r²SCAN run on Mo at the Ru(0001)/O-terminated α-quartz SiO₂(0001) coincidence interface, most stable site, one solute atom per 0.82 nm², matched at 13:4 surface cells, rotated by 13.9°, SiO2 strained by -0.9% and -0.9% (remark: an idealized interface, with no sites tried inside the SiO2) finished: solute-to-nearest-O distance for the Mo solute = 2.06 Å, solute-to-nearest-Ru distance for the Mo solute = 2.55 Å, Bader charge of the molybdenum solute = 1.21 e, Voronoi volume of the Mo solute = 13.7 Å3